compound	space group	case	theory	remark	result
Sc₆MnGa₅(001) surface	Immm, No. 71	20.8-Å-thick slab	HSE06 hybrid DFT	-	near-Fermi-level density of states (DOS, window half-width ≈ 0.2 eV) 0.263 states/eV per atom
Zr₃RuFe₂(101) surface	P4/mmm, No. 123	9.0-Å-thick slab	r2SCAN meta-GGA	-	near-Fermi-level density of states (DOS, window half-width ≈ 0.2 eV) 0.710 states/eV per atom; near-E_F spin polarization -15.10 %; maximum site-projected spin moment 2.891 Bohr magnetons
NbPd	-	(101) slab, thickness ≈ 9 Å, indexed as {111} in the underlying cubic cell, Cd substituted for the outermost Nb	DFT (PBEsol)	-	near-Fermi-level density of states (DOS, window half-width ≈ 0.2 eV) 0.755 states/eV per atom
Ti4TaCo5	P4/mmm	(110) surface, 8.2 Å film	r2SCAN meta-GGA	doubtful	near-Fermi-level density of states (DOS, window half-width ≈ 0.2 eV) 0.638 states/eV per atom; near-E_F spin polarization 28.41 %; maximum site-projected spin moment 1.518 Bohr magnetons
PuNiC₂(010) surface	Amm2, No. 38	6.8-Å-thick slab	HSE06 hybrid DFT	-	near-Fermi-level density of states (DOS, window half-width ≈ 0.2 eV) 0.199 states/eV per atom; near-E_F spin polarization 10.88 %; maximum site-projected spin moment 4.634 Bohr magnetons
MgSc₄Ag	-	(101) slab, ≈13 Å thick, Sc → Zr substitution at the outermost Sc sites	EV93	-	near-Fermi-level density of states (DOS, window half-width ≈ 0.2 eV) 1.376 states/eV per atom
BaMgAuGa₂(010) surface	Imm2, No. 44	11.4-Å-thick slab	DFT-LDA	-	near-Fermi-level density of states (DOS, window half-width ≈ 0.2 eV) 0.601 states/eV per atom
CoPdSb₂(101̄0) surface	P3̄m1, No. 164	13.7-Å-thick slab	r²SCAN+rVV10	-	near-Fermi-level density of states (DOS, window half-width ≈ 0.2 eV) 0.587 states/eV per atom
YMn₂GeSi	-	(100) slab, ≈8 Å thick, Mn → Fe substitution at the outermost Mn sites	r2SCAN meta-GGA	-	near-Fermi-level density of states (DOS, window half-width ≈ 0.2 eV) 0.648 states/eV per atom; near-E_F spin polarization -14.08 %; maximum site-projected spin moment 3.103 Bohr magnetons
BaCa(100) surface	P4/nmm, No. 129	9.3-Å-thick slab	HSE12s	-	near-Fermi-level density of states (DOS, window half-width ≈ 0.2 eV) 1.101 states/eV per atom
Au₂AgCuIn(112̄0) surface	R3m, No. 160	4.5-Å-thick slab	r2SCAN meta-GGA	-	near-Fermi-level density of states (DOS, window half-width ≈ 0.2 eV) 0.323 states/eV per atom
LaIrRhAs₂(100) surface	P4/nmm, No. 129	4.3-Å-thick slab	DFT (PBEsol)	-	near-Fermi-level density of states (DOS, window half-width ≈ 0.2 eV) 0.421 states/eV per atom
PdIn	P2₁3, No. 198	-	HSE06 hybrid DFT	doubtful	near-Fermi-level density of states (DOS, window half-width ≈ 0.2 eV) 0.239 states/eV per atom
Ca₂IrPdZn	Imm2, No. 44	-	r2SCAN meta-GGA	-	near-Fermi-level density of states (DOS, window half-width ≈ 0.2 eV) 0.346 states/eV per atom
CaHg	-	(110) film, about 10 Å thick, with Mg for the outermost Hg	PBEsol+D3	-	near-Fermi-level density of states (DOS, window half-width ≈ 0.2 eV) 0.804 states/eV per atom
V₃CrMn	Cmcm, No. 63	-	DFT-LDA	-	near-Fermi-level density of states (DOS, window half-width ≈ 0.2 eV) 0.652 states/eV per atom
TaMo₃S₄Se₄	Pm, No. 6	2D slab, 2 layers thick	r²SCAN+D3(BJ)	-	near-Fermi-level density of states (DOS, window half-width ≈ 0.2 eV) 0.282 states/eV per atom
Ni₂Se₃(101̄1) surface	R3̄c, No. 167	5.0-Å-thick slab	HISS	-	near-Fermi-level density of states (DOS, window half-width ≈ 0.2 eV) 0.376 states/eV per atom
La₂Pd₄P₃(100) surface	I4̄m2, No. 119	6.2-Å-thick slab	HSE06 hybrid DFT	-	near-Fermi-level density of states (DOS, window half-width ≈ 0.2 eV) 0.314 states/eV per atom
Ca5Pd2	C2/c	(001) surface, 7.6 Å film	r²SCAN+D3(BJ)-ATM	-	near-Fermi-level density of states (DOS, window half-width ≈ 0.2 eV) 0.575 states/eV per atom
TaW₂(001) surface	C2/m, No. 12	6.1-Å-thick slab	r2SCAN meta-GGA	-	near-Fermi-level density of states (DOS, window half-width ≈ 0.2 eV) 0.718 states/eV per atom
Nb6PtGa	I4/mmm	(100) surface, 7.1 Å film	DFT (PBEsol)	-	near-Fermi-level density of states (DOS, window half-width ≈ 0.2 eV) 1.201 states/eV per atom
Y₆C₂N	C2/m, No. 12	-	r²SCAN+SOC	-	near-Fermi-level density of states (DOS, window half-width ≈ 0.2 eV) 0.693 states/eV per atom
La3GaO	C2/m	-	DFT (PBEsol)	-	near-Fermi-level density of states (DOS, window half-width ≈ 0.2 eV) 0.893 states/eV per atom; arithmetic mean of the Voigt and Reuss shear moduli 18.08 GPa; E_Hill 46.12 GPa; VRH Poisson's ratio 0.276; longitudinal wave velocity of the polycrystalline aggregate 3.098 km/s; aggregate shear-wave velocity V_S 1.724 km/s